First-principles data

Crystal, Symmetry, Method, Result
CrH2P3O10, P2_1/c, r2SCAN+U, opposite-spin valence band edge below the VBM 1.06 eV; energy of the other spin channel's band edge above the conduction band minimum 0.86 eV
NiSnTe4, P2/m, r2SCAN+rVV10, Ni 3d orbital occupancy per atom 8.9; occupied Ni 3d band center relative to the Fermi level -2.01 eV; Sn 5s orbital occupancy per atom 1.5; occupied Sn 5s band center relative to the Fermi level -7.42 eV; Sn 5p orbital occupancy per atom 2.3; Te 5s orbital occupancy per atom 1.9